GFN1-xTB (tight binding) run on HfGeSi4N8 in #6 finished: bulk modulus = 115 GPa
PET-MAD-S 1.6 (machine-learned potential) run on ordered Hf0.5Ti0.5H2 in #166 finished: ΔHf = -0.51 eV per atom
DFT-PBE run on titanium tungsten vanadium oxide Ti2WVO8 in #8 finished: density of states within about 0.4 eV of the Fermi energy = 0.364 states/eV per atom, spin polarization around the Fermi energy = 48.99 %, maximum spin magnetic moment on a single atom = 1.978 μB
r2SCAN+D3(BJ) run on In2Al2AsSb3 in Pm, P substituting for As (site 1 of 2), 1 in 4 finished: computed largest gap near EF = 0.573 eV, computed gap between the highest occupied and lowest unoccupied levels = 0.573 eV
DFT-PBEsol run on ordered ZnS0.25Se0.25Te0.5 in #156 (remark: without LO-TO splitting) finished: maximum zone-center phonon frequency (no LO-TO splitting) = 310 1/cm
DFT-PBEsol run on Sn3Ge4Si5 in #156, neutral v_Si defect (site 1 of 5), 36-atom supercell finished: average displacement of first-nearest-neighbor atoms away from the defect site = -0.309 angstrom, largest host-atom relaxation distance = 0.637 angstrom
DFT-PBE run on spinel MgRh2O4, Cu_Mg defect, 1/8 substitution (remark: doubtful) finished: cell spin magnetic moment = 0.993 μB
DFT-PBE run on CoNiGeSi3 in R3m, Pt substituting for Ni, 1 in 4 finished: lattice parameter along the a axis = 3.897 angstrom, unit cell dimension c = 19.19 angstrom, mean dopant-site bond length (CN = 8) = 2.490 angstrom, lattice volume change on a per-atom basis = 2.810 %
PET-MAD-S 1.6 (machine-learned potential) run on Sc2PCl3 in #123 finished: bulk modulus = 67 GPa
DFT-HSE06 run on (110)-oriented zincblende Sn0.5Ge0.5 surface, 6.5 Å film with H-terminated surfaces finished: IP = 4.97 eV
r2SCAN+SOC run on titanium niobium silicide TiNbSi4 in #22, (110) facet, 6.2 Å thick film finished: density of states within about 0.2 eV of the Fermi energy = 0.568 states/eV per atom
HSE06@PBE run on corundum (Al2O3), (0001) facet, 6.5 Å thick film finished: computed smallest direct gap = 6.871 eV [experiment: bulk Al2O3 (α, R-3c): band gap = 8.8 eV (300 K)]